Computed values

According to r²SCAN+rVV10, R-3m boron(10-11)/F-43m indium arsenide (111)A has a work of separation of 2.09 J m-2, a shortest interfacial contact distance of 2.06 Å and an interface dipole of 1.06 eV.